First-principles data

Cu2CoGa (F-43m, cubic) | r²SCAN | Cu 3d partial density of states at the Fermi level per eV per Cu atom: 0.10 | Co 3d partial density of states at the Fermi level per eV per Co atom: 0.65 | Ga 4s partial density of states at the Fermi level per eV per Ga atom: 0.041 | Ga 4p partial density of states at the Fermi level per eV per Ga atom: 0.26